Computed values

| formula | symmetry | system | functional | ⟨dNN⟩ [Å] | film thickness (nucleus to nucleus) [Å] | separation of the closest pair of atoms [Å] |
|---|---|---|---|---|---|---|
| (10-10)-oriented MoTa5 surface | P-3m1, trigonal | thickness t = 12.0 Å | r2SCAN | 2.748 | 10.51 | 2.639 |